Calculations on ZnSiPBi (No. 160) (pressure: 0.5 GPa) with AM05 yield a cell volume per atom of 24 A^3/atom. Calculations on Nb2Ru3Co3 (P-4m2) (+0.5% uniaxial strain along [100]) with PET-OMat-S (machine-learned potential) yield a cell volume per atom of 14 A^3/atom. Calculations on HfSnS2Se2 (Pm) (at 2 GPa) with rev-vdW-DF2 yield a cell volume per atom of 23 A^3/atom. Calculations on Ge6SSe2Te3 (No. 5) (under biaxial strain of +0.5% in the (001) plane) with DFT (PBE) yield a cell volume per atom of 26 A^3/atom.